First-principles data

| Crystal | Symmetry | Case | Method | Remark | Compression modulus [GPa] |
|---|---|---|---|---|---|
| VAu2 | P6/mmm | on the lattice of NbAu2 | r²SCAN | doubtful | 112 |
| CsCl-type MgLa | - | - | PET-MAD-S 1.6 (machine-learned potential) | - | 33 |
| Ag7Cd | Fmmm | on the lattice of Ag7In | PET-OMAD-S (machine-learned potential) | - | 103 |
| Zn3PbHg2S6 | P1 | on the lattice of Zn3CdHg2S6 | r²SCAN | - | 76 |
| Ga3PAsSb | P3m1 | - | PET-OMat-S (machine-learned potential) | - | 55 |
| CoCu3Ni4 | P4/mmm | - | SevenNet-l3i5 (machine-learned potential) | - | 170 |
| Pt4Ni3PdAu4Al4 | I4mm | - | PET-OMat-S (machine-learned potential) | - | 163 |
| Pt4Au3 | R3 | - | EAM (force field) | - | 227 |
| NaDySSe | R3m | - | SevenNet-0 (machine-learned potential) | - | 41 |
| Sc2Fe7 | C2/m | - | PET-OMat-S (machine-learned potential) | - | 104 |
| CsLi2Cl3 | P-4m2 | - | LDA | - | 28 |
| MgNi2Ga | Fm-3m | - | GGA-PBEsol | - | 138 |